Computed values

formula & case & theory & remark & result \\
\hline
H/Si(100)-(2×1) with H-Si-Si-H dimers & etch step (*Si)SiBr3 + HBr(g) → *SiH + SiBr4(g) (HBr breaking the last Si-Si back bond; once the site has reacted with 2 HBr), in-plane cell area of 1.18 nm² & r2SCAN+rVV10 & - & change in outward dipole moment per cell from the initial surface to the transition state -0.07 e Å; TS Hirshfeld charge (reacting Br atom) -0.04 e; TS Hirshfeld charge (reacting H atom) -0.02 e \\
a-InGaZnO (In:Ga:Zn = 10:1:1) & O atom (bonded to 2 In and 1 Ga; 3.51 Å from the defect) at an O vacancy (charge +2; the missing O was bonded to 4 In; nearest metals In at 2.1 Å, In at 2.3 Å, In at 2.7 Å, In at 2.9 Å and In at 3.2 Å) & HSE06 on r2SCAN geometries & such values missed their lab check; a learned potential made the glass & NQCC C_Q for ¹⁷O 3.30 MHz \\
gas-phase addition MoO2(acac)2 + H2 → Mo(acac)2(OH)2 & acac: acetylacetonate & PW6B95-D3(BJ)//ωB97X-D3(BJ) & not checked against measurements & ΔH‡ (298 K, singlet path, vs. separated reactants) 176.1 kJ mol⁻¹ \\
polar orthorhombic (Pca21) Hf0.5Zr0.5O2 with Sc on 6.25% of the cation sites and F on 3.12% of the anion sites & stress-free, one quasi-random Hf15Zr15Sc2O62F2 cell, uniform polarization reversal through the tetragonal structure & r2SCAN & not checked against measurements & switching barrier Eb 70.6 meV per formula unit; energy difference between the reversed and initial states at fixed dopant positions 8.6 meV per formula unit; Ps along c (ΔP/2) 49.5 μC/cm² \\
gas-phase reaction H2O + cyclo[NHSiH2NHSiH2] → NH2SiH2NHSiH2OH & second reactant: a molecular model of a silazane ring of two Si; surface modeled: silicon nitride & ωB97X-D3(BJ) & - & r(H–O) of the reacting bond in the first reactant 0.96 Å; Mayer bond index for the H-O bond that reacts in the first reactant 1.00 \\
the reaction Al(C2H5)2(acac)* → Al(C2H5)(acac)* + C2H5* on Al/Ir-terminated IrAl(110) & acac: acetylacetonate & RPBE//rev-vdW-DF2 & this method puts whole depositions too far uphill; a bond is so stretched that an adsorbate may be little more than its pieces & energy change of the surface reaction, each species adsorbed on its own -1.07 eV \\
ZB indium monoarsenide & substitutional scandium impurity at the indium site (Sc_In), under the most favourable growth conditions for the dopant, Δμ_Sc = -3.23 eV and Δμ_In = -0.72 eV relative to the elemental phases & r2SCAN+rVV10 with HSE06 band edges & not checked against measurements & formation energy E_f of the defect with charge 0 for a Fermi level at the top of the valence band 1.29 eV; energy of defect formation with the Fermi level at the gap centre 1.29 eV \\
clean germanium (100) surface with buckled Ge-Ge dimers and p(2×2) periodicity & etch step (*Ge)2(*GeCl)GeCl → (*Ge)2GeCl2 + *Ge (Cl moving from its neighbour; once the site has reacted with 1 Cl2), cell area 1.28 nm² & rev-vdW-DF2//r2SCAN+rVV10 & not checked against measurements; other bonds change too; the product isn't quite the equation's & reaction energy 0.24 eV \\
the reaction Mo(NH3)F3* → MoF3* + NH3* on Mo/N-terminated β-Mo2N(001) & - & harmonic transition-state theory on RPBE//rev-vdW-DF2 & - & log10 of the rate constant of the forward reaction in s⁻¹ at 200 °C 1.8; log10 of the rate constant of the forward reaction in s⁻¹ at 300 °C 3.7; log10 of the rate constant of the forward reaction in s⁻¹ at 400 °C 5.0 \\
GeH₄(ads) on clean Cu(111) & not dissociated, surface concentration 1.14E14 cm-2 & RPBE & the same calculation in r2SCAN+rVV10 missed its lab check; at best metastable, as a reacted form is lower in r2SCAN+rVV10 & adsorption energy, negative when adsorption is favourable -0.01 eV \\
an intermediate of the gas-phase ligand exchange WF6 + TiCl4 → WClF5 + TiCl3F & singlet, with both the old and the new bonds & ωB97X-D3(BJ) & - & W–F separation for the bond that undergoes scission in the reaction 2.04 Å; Mayer bond order for the tungsten–fluorine bond that undergoes cleavage in the reaction 0.52; Ti–Cl separation for the bond that undergoes scission in the reaction 2.36 Å; Mayer bond order for the titanium–chlorine bond that undergoes cleavage in the reaction 0.71; W–Cl distance (bond formed in the reaction) 2.60 Å; Mayer bond order of the W–Cl bond formed in the reaction 0.50 \\
clean ruthenium (0001) surface & reaction Hf(NMe2)4 → C8H23HfN4* + H* (by C-H scission; Hf(NMe2)4 = tetrakis(dimethylamido)hafnium) at a full inhibitor layer of CF3COOH (bound by CF3COOH → C2O2F3* + ½ H2; 6.3 per nm²), 1.57 nm² supercell, gas pressure 10 Pa & transition-state theory on optB88-vdW//r2SCAN+rVV10 & not checked against measurements; a higher saddle may lie on the way; other bonds change too; the inhibitors move aside, over an unknown barrier; with estimated vibrations & log10 kr (reverse reaction, kr in s⁻¹) at 250 °C -2.1; log10 of the probability of reaction per gas-surface collision at 250 °C -32.3 \\